DFT results

Nb(Si) in zinc-blende SiGe (an ordered alloy, charge 0, spin 1/2, about D2d symmetry) was studied in DD-PBE0 on HSE06 geometries, where its net spin on all the Ge atoms equals 0.08 electrons, its net spin on all the Nb atoms equals 0.84 electrons and its net spin on all the Si atoms equals 0.08 electrons.

Within DFT-HSE06, Ge on Zr's site next to interstitial O in monoclinic ZrO2 (P21/c) (charge +1, spin 1/2, about C1 symmetry) is found to have a net spin on all the Ge atoms of 0.00 electrons, a net spin on all the O atoms of 1.01 electrons and a net spin on all the Zr atoms of -0.01 electrons.

Interstitial Zn in diamond-cubic Ge (Fd-3m) (at the measured lattice, charge +1, spin 1/2, about Td symmetry) was studied in DFT-HSE06 (remark: probably depends on the cell's size), where its net spin on all the Ge atoms equals 0.75 electrons and its net spin on all the Zn atoms equals 0.24 electrons.

A nearest-neighbor Hf(Ge)–P(Ge) pair in hexagonal GeO2 (q = 0, S = 1/2, approximately C1 symmetry) was studied in PBEsol on HSE06 geometries (remark: this charge is never the stable one), where its net spin on all the Ge atoms equals 0.50 electrons, its net spin on all the Hf atoms equals 0.01 electrons, its net spin on all the O atoms equals 0.49 electrons and its net spin on all the P atoms equals 0.00 electrons.